DFT results

Q: What does HSE06 on r²SCAN geometries give for a Ga atom (bonded to 5 O; to 4 O without the defect; 2.66 Å from the defect) at interstitial H (charge -1; as a hydroxyl; nearest metals Zn at 2.5 Å, Zn at 2.6 Å, Ga at 2.7 Å, Zn at 2.8 Å and Ga at 3.2 Å) in InGaZnO4 (amorphous, quench rate = 3 K/ps) (remark: such values missed their lab check; a learned potential made the glass; metals trap two of the electrons, and in HSE06 such forms are almost never as stable as charge +1; includes a lasting rearrangement of the glass)?
A: The quadrupole coupling C_Q of ⁷¹Ga is -6.2 MHz.

Q: What does r²SCAN with semicore states give for a Ga atom (bonded to 5 O at 1.83 to 2.11 Å) in amorphous Ga2O3 (defect-free, quenched sample 2) (remark: such values missed their lab check; a learned potential made the glass)?
A: The quadrupole coupling C_Q of ⁷¹Ga is 14.0 MHz.